formula	symmetry	system	functional	result
Si2CGe	P3m1	-0.75% uniaxial strain along [0001]	DFT (r2SCAN)	atomic volume 15.2 Å3/atom
BaAl2TiO6	R32	-	SevenNet-l3i5 (machine-learned potential)	lowest optical phonon frequency at Γ (imaginary shown as negative) -306.1 cm-1
Sc2InAlN4	P4/mmm	-	DFT (PBEsol)	formation enthalpy -1.23 eV per atom
Mg2Ti3O8	P63mc	+0.75% uniaxial strain along [0001]	SevenNet-l3i5 (machine-learned potential)	E(ε) − E(0) 0.261 meV per atom; σ (uniaxial, tension positive) 1.006 GPa